Simulation summary

At the HISS level, an In dangling bond with two P and one O back bonds near the interface between Al2O3 and In-terminated InP(001) (0.3 Å into the InP from interface 2, the lower cation-terminated (001) face of InP against Al2O3) (remark: one site in one model; one charge is only metastable; the defect moves or rebonds away from this site; the same calculation in HSE06 failed its lab check on Si and SiC) shows a +1/0 trap level above the InP valence band edge of 1.91 eV and a +1/-1 trap level above the InP valence band edge of 1.91 eV.
At the RPBE-D3//r2SCAN+rVV10 level, GaEt3 adsorbed on bare Si(100), with buckled dimers (p(2×2)) (coverage 0.85 per nm², intact) (remark: the same calculation in r2SCAN+rVV10 missed its lab check; at best metastable, as a reacted form is lower in r2SCAN+rVV10) shows an E_slab+ads − E_slab − E_ads,free of -1.03 eV.
At the harmonic transition-state theory on RPBE//rev-vdW-DF2 level, the reaction Al(CH3)3* → Al(CH3)2* + CH3* on Al/Ni-terminated NiAl(110) precovered with 7.5 Cl per nm² (0.94 nm² cell) (remark: the layer rearranges into a higher form than its reference, and a lower one may exist) shows a log10 of the backward rate constant in site⁻¹ s⁻¹ at 300 °C and unit coverages of 2.2.
According to ωB97M-V without VV10//ωB97X-D3(BJ), gaseous InH2(NHtBu) (name: (tert-butylamido)dihydridoindium) has an electric dipole moment of 0.54 D.
According to one-shot HSE06 on r2SCAN+rVV10 orbitals and geometries, an unsupported 6-cation-layer Hf0.5Zr0.5O2 (010) slab cleaved from the monoclinic P21/c phase (Hf and Zr in alternate planes, with 1 HF taken up on each face per 27 Å² cell) (remark: not checked against measurements; sensitive to the arrangement of H; the k-mesh can miss a band edge) has an E_vac − E_CBM(bulk) averaged over both faces of 3.13 eV.
At the transition-state theory on optB88-vdW//r2SCAN+rVV10 level, H2O adsorbed on a full inhibitor layer of hexamethyldisilazane (bound by SiMe3(NHSiMe3) → Si2C6H18N* + ½ H2; 1.9 per nm²) on bare Ru(0001) surface (1.57 nm² cell) (remark: r2SCAN+rVV10 missed its lab check on layers' densities and losses) shows an Arrhenius activation energy Ea,des for desorption of the intact molecule, T = 250 °C of 0.40 eV, a base-10 logarithm of the rate constant for desorption of the intact molecule in s⁻¹ at 150 °C of 12.0 and a base-10 logarithm of the rate constant for desorption of the intact molecule in s⁻¹ at 250 °C of 12.9.
According to ωB97M-V//ωB97X-D3(BJ), gaseous TaCl4(CO) (name: carbonyltetrachlorotantalum) (remark: not checked against measurements) has an EA_ad of 2.74 eV.
At the RPBE on r2SCAN geometries level, Zn migration by the vacancy mechanism in TiAl3 (space group I4/mmm) (on Al's site, paired with a vacancy of Al) (remark: not checked against measurements; the host rearranges differently round the pair and the lone vacancy) shows a vacancy–solute binding energy, positive for attraction of 0.12 eV.
According to PBEsol on rescaled r2SCAN geometries, a free-standing 0.42 nm diameter [110] nanowire of NbP (space group I41md) (4 atoms per repeat, as Nb2P2, 300 K, current along the wire) (remark: not checked against measurements; the relaxation wasn't fully converged) has a ballistic Landauer conductance of 1.85 G₀, an area-specific ballistic conductance G_bal/A of 1.07 ×10¹⁵ S/m², an area-normalized ballistic conductance relative to bulk of 14.9, a fraction of bulk conductivity at the same constant scattering time of 21.7 and a relative contribution of the majority spin channel to the total ballistic conductance of 54 %.
At the r²SCAN level, an interstitial O atom in orthorhombic TiSi (space group Pnma) (another low site, O next to 4 Ti and 2 Si, 1.91 Å from the nearest ideal Ti site) shows an O vibrational energy ħω (lowest of three modes, frozen host lattice) of 42 meV, a second-lowest of the three local vibrational mode energies of O (host atoms fixed) of 43 meV and an energy of the highest of the three local vibrational modes of O in a frozen host lattice of 68 meV.
At the DD-PBE0 on HSE06 geometries level, the Mg-H pair (Mg_Al–H_i) in α-Al2O3 (space group R-3c) (charge +1, spin 1/2, about C1 symmetry, nucleus: Mg with 6 O at 1.89 to 2.22 Å, part of the defect, 3.34 Å from the atom with the most spin) (remark: this charge is never the stable one) shows a ²⁵Mg quadrupolar coupling constant CQ of 14.2 MHz and an atomic spin population (Voronoi partitioning) of -0.001 electrons.
According to r²SCAN, a Ga atom (with a share of the trapped electrons; neighbours O at 1.83, 1.87 and 1.96 Å; nearest metal Ga at 2.48 Å; 2.41 Å from the defect) at an O vacancy holding one H (charge -1; as H on metal; the missing O was bonded to 2 Ga and 1 Zn; nearest metals Ga at 1.9 Å, Zn at 1.9 Å, Ga at 2.4 Å, Zn at 3.2 Å and Ga at 3.3 Å) in amorphous Ga-Zn oxide (Ga:Zn = 1:1) (remark: a learned potential made the glass; metals trap two of the electrons, and in HSE06 such forms are almost never as stable as charge +1) has a change in atomic-sphere s occupancy Δns (same atom, with the defect minus without) of 0.07.
At the PBEsol + dilute-defect thermodynamics level, a Si antisite on the Ru site in orthorhombic Ru2Si (space group Pnma) (site of multiplicity 4 and symmetry .m., lowest such form found) (remark: not checked against measurements) shows an Arrhenius formation energy at 300 °C at exact stoichiometry of 1.04 eV, an E_f^eff (300 °C, 0.2 at.% excess Ru) of 2.07 eV and an E_f^eff (300 °C, 0.2 at.% excess Si) of 0.00 eV.
According to r2SCAN-D4//ωB97X-D3(BJ), the gas-phase dissociative electron attachment e⁻ + SnF4(SMe2) → SnF4⁻ + Me2S (remark: not checked against measurements) has a thermochemical onset at 0 K of -1.45 eV.
At the LDA level, Sc/F co-substituted polar orthorhombic ZrO2, Sc at 6.25% of the cation sublattice and F at 3.12% of the anion sublattice (stress-free, one quasi-random Zr30Sc2O62F2 cell) (remark: not checked against measurements) shows an ε∞ (mean) of 5.40.
At the HISS level, hydrogen interstitial defect in amorphous In-Ga-Zn oxide of metal composition In:Ga:Zn = 1:3:6 (Fermi level at the conduction band minimum, against ½H2) (remark: a learned potential made the glass; not checked against measurements; some of its traps are shallow in r2SCAN, and may ionise in a larger cell) shows a root-mean-square deviation of the formation energy from its site average, charge -1 of 0.49 eV.
At the r2SCAN+rVV10 level, CHF3(ads) on clean Ti(0001) (coverage 0.84 per nm², intact) (remark: the slab's magnetism is unchecked; the slab's magnetism is probably much exaggerated) shows a shortest bond from adsorbate F to surface Ti of 2.58 Å, a largest adsorption-induced change in C-F bond length of 0.031 Å and a largest adsorption-induced change in C-H bond length of 0.001 Å.
At the RPBE on r2SCAN geometries level, interstitial Pd diffusion in cubic TiN (space group Fm-3m) (remark: not checked against measurements) shows an Em (3D) of 0.53 eV and a solution energy at the highest saddle point, relative to bulk Pd of 10.10 eV.
According to ωB97X-D3(BJ), the reactant complex of the gas-phase ligand exchange Rh(C2H4)2Cp + AlCl3 → Rh(C2H4)2Cl + AlCpCl2 (singlet) has a S − S(separated reactants) at 298 K and 1 bar of -196.2 J/(mol K), an internuclear distance R(Rh–Al) of the additional bond between the two reactant fragments of 2.57 Å, a Rh-Al Mayer bond order (extra bond between the reactants) of 0.39 and a q_Hirshfeld (first reactant fragment) of 0.48 e.
According to r2SCAN on HSE06 geometries, the N-N pair (N_C–N_i) in 4H-SiC (4H polytype, charge +1, spin 1/2, on the quasi-cubic site of C, about Cs symmetry, nucleus: C with 1 N at 1.38 Å and 2 Si at 1.80 Å, with the most spin) has an atomic spin population (Voronoi partitioning) of 0.661 electrons.
At the RPBE//rev-vdW-DF2 level, CCN(ads) → CN(ads) + C(ads) on Rh(211) (remark: not checked against measurements) shows a reaction energy with each species adsorbed separately of -0.98 eV.
According to RPBE + defect scattering theory, off-center Cl on the Ta site in tetragonal Ta2Si (space group I4/mcm) (remark: not checked against measurements; spin-orbit coupling would change it) has an isotropic average of the dilute-limit defect resistivity per at.% of 66.4 μΩ cm per at.%.
At the GGA-PBEsol level, Mo on B's site in zinc-blende BP (space group F-43m) (charge +1, 2 unpaired electrons) (remark: from a small supercell, whose images affect the defect strongly) shows a direction-independent on-site spring constant k of molybdenum of 21.7 eV/Å².
At the r²SCAN level, an O atom (bonded to 1 In and 3 Zn; 3.69 Å from the defect) at an O vacancy (charge +2; the missing O was bonded to 2 In and 1 Ga; nearest metals Ga at 2.4 Å, In at 2.6 Å, Ga at 3.2 Å, In at 3.3 Å and Zn at 3.4 Å) in amorphous In-Ga-Zn-O (In:Ga:Zn = 3:1:2) (remark: not checked against measurements; a learned potential made the glass; without the cell's charged background, about 0.2 eV higher per unit of positive charge; with the core hole its sign may differ) shows an initial-state ΔBE(O 1s) vs. the O mean in the defect-free film of 0.33 eV and a change in the atom's initial-state O 1s binding energy on introducing the defect of 0.35 eV.